DFT results

* Cs₃Co₂O₅ [Cm]: r²SCAN+U mass per unit volume 4.10 g/cm^3, signed distance to the hull of all other phases (positive above) 44 meV per atom
* CuBS₃ [P2₁/c]: HSE06 calculated smallest direct band-gap energy Eg,dir 2.22 eV
* NiMn₂S₃ [P6₃22]: r²SCAN+rVV10 formation enthalpy -0.84 eV/atom
* Al₃BO₆ [P1̄]: r²SCAN+U calculated smallest direct band-gap energy Eg,dir 6.41 eV
* SrHg2 [I4/mmm]: r2SCAN formation enthalpy -0.51 eV/atom
* Tl₃BO₃ [P6₃/m]: r²SCAN+rVV10 calculated energy gap 1.55 eV
* GdRhAl [Pnma]: PBE volume 19.6 Å3/atom
* Mg2ScO2(BO3) [Cm]: r2SCAN bulk modulus K 155 GPa